DFT results

CoSi2 (Fm-3m), 0.2 at.% excess Si / r2SCAN + transition-state theory with r2SCAN vibrations (remark: this method missed its lab check on diffusion in compounds; the vibrations may not be converged with the k-points; a lower path may exist) / common logarithm of the net-transport formula-unit diffusivity (not a tracer diffusivity) in cm²/s at 100 °C -45.1 / common logarithm of the net-transport formula-unit diffusivity (not a tracer diffusivity) in cm²/s at 300 °C -30.7 / common logarithm of the net-transport formula-unit diffusivity (not a tracer diffusivity) in cm²/s at 400 °C -26.7 / D0 for net transport of whole formula units (not tracer) 0.0001 cm²/s
Pd2Si (#189), 0.2 at.% Pd-rich / r2SCAN + transition-state theory with r2SCAN vibrations (remark: this method missed its lab check on diffusion in compounds; the vibrations may not be converged with the k-points; a lower path may exist; may not be converged with the cell's size; the crystal distorts easily, so it may depend on the cell; may be far off, as the crystal is nearly unstable) / log10[Df.u. (cm² s⁻¹)] for net mass transport, not tracer diffusion, at 100 °C, ⊥ c -34.4 / log10[Df.u. (cm² s⁻¹)] for net mass transport, not tracer diffusion, at 300 °C, ⊥ c -23.9 / log10[Df.u. (cm² s⁻¹)] for net mass transport, not tracer diffusion, at 400 °C, ⊥ c -21.1 / D0,⟂c(formula unit), net transport, not tracer 2e-05 cm²/s